Calculated properties

* CdSiN2 (I-42d), +2.4% biaxial strain in the (001) plane: r²SCAN hole eff. mass (directional harmonic avg.) 1.313 m0, energy difference ΔE with respect to the unstrained lattice 8.557 meV atom⁻¹, average in-plane stress (σ_xx + σ_yy)/2 (tensile > 0) 4.819 GPa
* Zn2HgP6F6 (C2/m): vdW-DF-C09 hole eff. mass (directional harmonic avg.) 2.272 m0, G_VRH 28.09 GPa, Hill Young's modulus E_H 72.29 GPa, Poisson's ratio (Voigt–Reuss–Hill average) 0.287
* Sr2GeO2S2 (C2/m): HLE17 hole eff. mass (directional harmonic avg.) 1.348 m0
* tetragonal Li2MgSnSe4 (I-4, no. 82): PBEsol hole eff. mass (directional harmonic avg.) 0.508 m0
* KBa2O6Br (R-3): r²SCAN (remark: doubtful) hole eff. mass (directional harmonic avg.) 3.194 m0
* trigonal lithium hexafluorostannate (P321, no. 150), -1% isotropic strain within the (10-10) plane: r2SCAN+D3(BJ)-ATM (remark: doubtful: the cell may not be fully relaxed) hole eff. mass (directional harmonic avg.) 8.920 m0
* Ga2AlAs3 (Cm): PBEsol+D3 hole eff. mass (directional harmonic avg.) 0.122 m0
* Cd5OTe4 (I-4m2): PBEsol hole eff. mass (directional harmonic avg.) 0.740 m0